r²SCAN run on Mg2ZrPt3 (P4/mmm), neutral Zr-on-Pt antisite (ZrPt) (next to 8 Mg and 4 Pt), supercell size: 24 atoms finished: mean density of states in a window of roughly ±0.4 eV centred on EF = 0.548 states/eV per atom